First-principles data

Compound	Space group	System	Theory	Lattice constant a [Å]	Lattice constant b [Å]	Lattice constant c [Å]	Density [g/cm³]	Mean distance to the nearest neighbour [Å]	Shortest distance from Os to its first shell of neighbours [Å]
manganese osmium silicide (MnOsSi2)	P21, no. 4	at a pressure of 12 GPa	DFT (PBEsol)	4.534	4.568	4.530	10.66	2.296	2.351